DFT results

We ran r²SCAN+rVV10 on Ce substituting for W in 2H-tungsten disulphide in P6₃/mmc, No. 194 (remark: this charge state isn't settled) and found that its Bader charge of the Ce atom (defect charge 0) is 1.63 e.
We ran r²SCAN+rVV10 on polar orthorhombic (Pca21) HfO2 with Ca on 3.12% of the cation sites and compensating vacancies on 1.56% of the O sites ((111) film at +3% biaxial strain, one quasi-random Hf31CaO63 cell, uniform polarization reversal with the polar and spacer layers swapping roles) (remark: another path to the same state is lower) and found that its volume per cation site (at the transition state) is 35.63 Å³ and its calculated band gap (at the transition state) is 4.3 eV.
When a free-standing HfO₂ slab (parent phase: monoclinic P21/c, orientation: (100), cation layers: 6) (1 × 3 O removed and 1 × 2 N added per 27 Å² of each surface) is calculated with r²SCAN+rVV10 (remark: not checked against measurements), the mean bond length of N bound to 4 cations (at the face with the lower vacuum level) is 2.10 Å, the mean Bader charge of N bound to 4 cations (at the face with the lower vacuum level) is -1.66 e, the mean bond length of O bound to 2 cations (at the face with the lower vacuum level) is 2.01 Å, the mean Bader charge of O bound to 2 cations (at the face with the lower vacuum level) is -1.29 e, the mean bond length of O bound to 4 cations (at the face with the lower vacuum level) is 2.22 Å and the mean Bader charge of O bound to 4 cations (at the face with the lower vacuum level) is -1.38 e.
We ran optB88-vdW//r²SCAN+rVV10 on the reaction O-[C3H9Si]* + Hf(NMe2)4 → O-Hf(NMe2)3* + [C3H9Si]NMe2 (Hf(NMe2)4 = tetrakis(dimethylamido)hafnium) at a full inhibitor layer of (dimethylamino)trimethylsilane (bound by SiMe3(NMe2) + H* → SiC3H9* + C2H7N; 0.7 per nm²) on methylated amorphous SiO₂ with 2.8 Si-CH₃/nm² and 1.4 OH/nm² (model of SiOCH) (cell footprint 1.45 nm²) (remark: not checked against measurements; one patch of a glass that a learned potential made; the slab may have a lower form) and found that its reaction energy (from the separated reactants to the adsorbed products) is -0.99 eV and its reaction energy (from the separated reactants to the separated products) is -0.66 eV.